DFT results

Compound & Space group & System & Theory & Remark & Result \\
\hline
Fe2CoNiB4 & Pm & +3.6% shear strain between [001] and [010] & PBEsol & - & calculated bandgap energy 0.00 eV \\
CaCdF4 & P4/mmm & -0.8% biaxial strain in the (100) plane & LDA & - & electron band mass 0.49 m₀ \\
In4PSb3 & P3m1 & - & SCAN & doubtful: it includes the strain energy of another functional's geometry & formation energy -0.17 eV/atom \\
BaCd2P2 & P-3m1 & at 6 GPa & PBE+D3(BJ) & - & mh* (harmonic average over directions) 0.190 m₀ \\
Zr2NiAuIn & Cmmm & - & revPBE & without LO-TO splitting & top zone-centre optical mode 255 cm-1 \\
LaScTa2O8 & Cm & - & MACE-MPA-0+D3(BJ) (machine-learned potential) & - & average volume per atom 13.5 Å³/atom \\
Y2NiTiO6 & P4/mmm & - & PBE & not the ground state & a 3.833 Å; unit cell dimension c 7.711 Å; ρ 5.577 g/cm3; average nearest-neighbor distance ⟨dNN⟩ 2.045 Å \\
GeSiS2Se2 & C2 & C2 order with 50% unlike pairs & optB88-vdW & doubtful & mh* (harmonic average over directions) 0.563 m₀ \\
FePd & R-3m & (10-10) biaxial strain, ε = -1% & PET-OMat-S (machine-learned potential) & - & energy relative to the unstrained structure 2.288 meV per atom; ⟨σ∥⟩ (tension positive) -2.678 GPa \\
BiPd & P63/mmc & +1.6% strain applied along the [1-100] axis & CHGNet 0.3.0 (machine-learned potential) & - & energy relative to the unstrained structure 0.117 meV per atom; tension-positive uniaxial stress 0.113 GPa \\
ZrVN2 & Pmmn & - & PET-OMat-S (machine-learned potential) & without LO-TO splitting & top zone-centre optical mode 555 cm-1 \\
AlNbO4 & Pbcn & +2.4% biaxial strain in the (001) plane & PBE0 & - & calculated bandgap energy 4.88 eV \\
RhNiAl2 & P4/mmm & +2.4% uniaxial strain along [001], other dimensions held & PBE & - & near-Fermi-level density of states (DOS, window half-width ≈ 0.2 eV) 0.436 states/eV per atom; average vF 4.625 10⁵ m/s; energy relative to the unstrained structure 4.759 meV per atom; tension-positive uniaxial stress 4.988 GPa \\
HfSSe & P3m1 & - & HSE06 & - & calculated smallest valence-to-conduction band gap at the same k-point 2.387 eV \\
PtAgRu3 & R3m & - & PBEsol & - & near-Fermi-level density of states (DOS, window half-width ≈ 0.2 eV) 1.120 states/eV per atom \\
IrCoNiSi6 & P3m1 & under an applied pressure of 4.5 GPa & PBEsol & - & near-Fermi-level density of states (DOS, window half-width ≈ 0.2 eV) 0.237 states/eV per atom \\